DFT (r2SCAN) gives Li3FeCuH6 (R-3m) a Fe–H nearest-neighbor distance of 1.60 Å, a Cu–H nearest-neighbor distance of 1.94 Å and a Li–H nearest-neighbor distance of 2.05 Å.
DFT (r2SCAN) predicts that MnAg2Au5 (I4/mmm) has a minimum Au–Au interatomic distance of 2.87 Å, a Mn–Au nearest-neighbor distance of 2.87 Å and a minimum Ag–Ag interatomic distance of 2.89 Å.